Computed values

Calculations on a (110)-oriented Co2ZnAl3 surface (space group P4/mmm, No. 123) (8.1-Å-thick slab) with r2SCAN+rVV10 yield a magnetic moment of 0.3 μ_B/atom.